{"formula": "BiNiSn", "sg": "R-3m", "case": "(11-20) facet, 8.5 Å film", "xc": "r²SCAN", "nearest-neighbor distance averaged over all atoms [Å]": 2.570, "slab thickness between the outermost nuclei [Å]": 6.617, "min. internuclear distance [Å]": 2.500}
{"formula": "Fe3Ge2Ti2", "sg": "R3m", "xc": "PBEsol+DMFT", "largest screened d-shell local moment in the paramagnetic phase [Bohr magnetons]": 0.731, "largest instantaneous d-shell magnetic moment [Bohr magnetons]": 1.829}
{"formula": "tetraboron carbide (B4C)", "sg": "Cm", "case": "Ge_C (site 1 of 3), 1 in 12", "measured": "undoped B4C (rhombohedral, R-3m): band gap 2.1 eV (298 K, listed as direct)", "xc": "HSE06", "calculated largest energy gap near the Fermi level [eV]": 3.754, "calculated energy separation between the highest filled and lowest empty states [eV]": 3.754}
{"formula": "ordered PbS0.75Se0.25", "sg": "Cmmm", "case": "Bi_Pb (next to 5 S and 1 Se), 1 in 16", "xc": "MACE-MPA-0 (machine-learned potential)", "energy of substitution [eV]": 0.63}
{"formula": "Pt3Cu4", "sg": "R3", "xc": "SOGGA", "near-Fermi-level density of states (DOS, window half-width ≈ 0.4 eV) [states/eV per atom]": 0.723}
{"formula": "In2AlPSb2", "sg": "I-4m2", "case": "(100) surface, 6.6 Å film", "xc": "HISS+SOC", "IP [eV]": 5.24}
{"formula": "ZrTiC2", "sg": "R-3m", "case": "(11-20) surface, 4.8 Å film", "xc": "r2SCAN+rVV10", "calculated energy gap [eV]": 0.00}
{"formula": "Ca3Cu4", "sg": "R-3", "case": "N_i^{0}, 28-atom cell", "xc": "HSE03", "near-Fermi-level density of states (DOS, window half-width ≈ 0.4 eV) [states/eV per atom]": 0.375}